Computed values

ordered Hf₀.₅Ti₀.₅Si₂ (No. 22), neutral Si monovacancy (14-fold site), 36-atom cell | r²SCAN | average nearest-neighbor outward relaxation at the defect site -0.033 Å | largest host-atom relaxation distance 0.350 Å
CsCOF₃ (No. 14), neutral F monovacancy (2-fold site), 24-atom cell | HSE (remark: doubtful: a label or description may not fit the structure that was computed) | average nearest-neighbor outward relaxation at the defect site -0.027 Å
K₈Na₃Tl₁₃ (No. 166), neutral K monovacancy (12-fold site), 24-atom cell | r²SCAN | average nearest-neighbor outward relaxation at the defect site -0.105 Å | largest host-atom relaxation distance 0.232 Å
InGaMgO₄ (No. 160), neutral Mg on the Ga site, 28-atom cell | r²SCAN | average nearest-neighbor outward relaxation at the defect site 0.078 Å | largest host-atom relaxation distance 0.200 Å
ordered Ta₀.₁₈₇₅Nb₀.₈₁₂₅ (No. 38), neutral Nb on the Ta site (next to 6 Nb and 2 Ta), 32-atom cell | r²SCAN | average nearest-neighbor outward relaxation at the defect site -0.010 Å | largest host-atom relaxation distance 0.026 Å
Pb8Se3Te5 (P2/m), neutral Te vacancy (site 1 of 3), 32-atom cell | r²SCAN | average nearest-neighbor outward relaxation at the defect site -0.110 Å | largest host-atom relaxation distance 0.400 Å
Ti₄NbCN₄ (No. 160), neutral Nb monovacancy, 40-atom cell | r²SCAN | average nearest-neighbor outward relaxation at the defect site 0.028 Å | largest host-atom relaxation distance 0.103 Å
Rb₂KTlBr₄ (No. 10), neutral Br monovacancy (next to 2 K, 3 Rb and 1 Tl), 32-atom cell | r²SCAN | average nearest-neighbor outward relaxation at the defect site -0.046 Å | largest host-atom relaxation distance 0.485 Å
Sr₅Ge₂Sb (No. 69), neutral Sr monovacancy (14-fold site), 32-atom cell | r²SCAN | average nearest-neighbor outward relaxation at the defect site -0.086 Å | largest host-atom relaxation distance 0.286 Å
ordered Sn₀.₅Si₃.₅C (No. 8), neutral Si monovacancy (site 4 of 7), 30-atom cell | r²SCAN (remark: doubtful: the result may have an error that comes from the set-up or the analysis) | average nearest-neighbor outward relaxation at the defect site 0.245 Å
In4Al3As4Sb3 (R3m), neutral As vacancy (site 1 of 4), 42-atom cell | r²SCAN | average nearest-neighbor outward relaxation at the defect site -0.427 Å | largest host-atom relaxation distance 1.025 Å
Sr₂NiCuSb₂ (No. 187), neutral Sb monovacancy (next to 3 Cu), 24-atom cell | r²SCAN | average nearest-neighbor outward relaxation at the defect site 0.100 Å | largest host-atom relaxation distance 0.100 Å